DFT results

SevenNet-0 (machine-learned potential) predicts that PbLaZnNbO6 (R3, rhombohedral) has a formation energy of -2.32 eV per atom.
MACE-MPA-0 (machine-learned potential) gives Co3NiCu2Sn2 (Fmmm, orthorhombic) a formation energy of 0.06 eV per atom.